We ran r2SCAN on Alᵢ in wurtzite InN (space group P6₃mc) and found that its distance from the Al atom to its nearest neighbour, N (charge +3) is 1.87 Å. We ran HSE06 on Al_Ta in orthorhombic Ta₃N₅ (8f position, CN = 6 (N), average neighbour distance 2.09 Å) and found that its distance from the Al atom to its nearest neighbour, N (charge +2) is 1.89 Å, its displacement of the Al atom from the lattice site (charge +2) is 0.61 Å, its distance from the Al atom to its nearest neighbour, N (charge -2) is 1.93 Å and its displacement of the Al atom from the lattice site (charge -2) is 0.02 Å. When Alᵢ in wurtzite GaN (space group P6₃mc) is calculated with DD-RSH-CAM (remark: this charge state isn't settled), the distance from the Al atom to its nearest neighbour, N (charge +3) is 1.88 Å and the distance from the Al atom to its nearest neighbour, N (charge +1) is 1.90 Å. We ran DD-RSH-CAM on Al_Si in beta-Si₃N₄ (remark: this charge state isn't settled) and found that its distance from the Al atom to its nearest neighbour, N (charge +1) is 1.80 Å and its displacement of the Al atom from the lattice site (charge +1) is 0.11 Å.